## Rb4Ac3PuS8 (R-3m)
r2SCAN+rVV10 shifted to the HSE06 gap results
direct-transition absorption onset at α = 1 × 10⁴ cm⁻¹: 3.17 eV
theoretical offset of the absorption onset above the band gap: 0.33 eV
direct-transition absorption onset at α = 10 × 10⁴ cm⁻¹: 4.48 eV
α at 589 nm (direct transitions only): 0.00 per μm
photovoltaic efficiency limit of a 0.5 μm film from direct optical transitions: 1.6 %

## monoclinic Tl2FeBr2F2 (C2/m)
r2SCAN+U+rVV10 shifted to the HSE06 gap results
direct-transition absorption onset at α = 1 × 10⁴ cm⁻¹: 3.88 eV
theoretical offset of the absorption onset above the band gap: 0.43 eV
direct-transition absorption onset at α = 10 × 10⁴ cm⁻¹: 4.36 eV
α at 589 nm (direct transitions only): 0.00 per μm
photovoltaic efficiency limit of a 0.5 μm film from direct optical transitions: 0.2 %

## orthorhombic BaCaSn2O6 (Pmc2_1)
r2SCAN shifted to the HSE06 gap results
direct-transition absorption onset at α = 1 × 10⁴ cm⁻¹: 3.80 eV
theoretical offset of the absorption onset above the band gap: 0.47 eV
direct-transition absorption onset at α = 10 × 10⁴ cm⁻¹: 4.32 eV
α at 589 nm (direct transitions only): 0.00 per μm
photovoltaic efficiency limit of a 0.5 μm film from direct optical transitions: 0.5 %

## triclinic C8H12O4 (P-1)
r2SCAN+rVV10 shifted to the HSE06 gap results
direct-transition absorption onset at α = 1 × 10⁴ cm⁻¹: 6.22 eV
theoretical offset of the absorption onset above the band gap: 0.06 eV
direct-transition absorption onset at α = 10 × 10⁴ cm⁻¹: 7.61 eV
α at 589 nm (direct transitions only): 0.00 per μm
photovoltaic efficiency limit of a 0.5 μm film from direct optical transitions: 0.0 %

## orthorhombic FrCuMgSe2 (Cmme)
r2SCAN+rVV10 shifted to the HSE06 gap results
direct-transition absorption onset at α = 1 × 10⁴ cm⁻¹: 3.48 eV
theoretical offset of the absorption onset above the band gap: 0.22 eV
direct-transition absorption onset at α = 10 × 10⁴ cm⁻¹: 4.24 eV
α at 589 nm (direct transitions only): 0.00 per μm
photovoltaic efficiency limit of a 0.5 μm film from direct optical transitions: 1.6 %

## RbFeInCl6 (C2)
r2SCAN+U+rVV10 shifted to the HSE06 gap results
direct-transition absorption onset at α = 1 × 10⁴ cm⁻¹: 3.56 eV
theoretical offset of the absorption onset above the band gap: 0.06 eV
direct-transition absorption onset at α = 10 × 10⁴ cm⁻¹: 5.30 eV
α at 589 nm (direct transitions only): 0.00 per μm
photovoltaic efficiency limit of a 0.5 μm film from direct optical transitions: 0.6 %

## orthorhombic CsClF2 (Pnnm)
r2SCAN shifted to the HSE06 gap results
direct-transition absorption onset at α = 1 × 10⁴ cm⁻¹: 5.87 eV
theoretical offset of the absorption onset above the band gap: 0.13 eV
direct-transition absorption onset at α = 10 × 10⁴ cm⁻¹: 7.49 eV
α at 589 nm (direct transitions only): 0.00 per μm
photovoltaic efficiency limit of a 0.5 μm film from direct optical transitions: 0.0 %

## C6H12N5NaO5 (P-1)
r2SCAN+rVV10 shifted to the HSE06 gap results
direct-transition absorption onset at α = 1 × 10⁴ cm⁻¹: 3.84 eV
theoretical offset of the absorption onset above the band gap: 0.02 eV
direct-transition absorption onset at α = 10 × 10⁴ cm⁻¹: 3.84 eV
α at 589 nm (direct transitions only): 0.00 per μm
photovoltaic efficiency limit of a 0.5 μm film from direct optical transitions: 0.2 %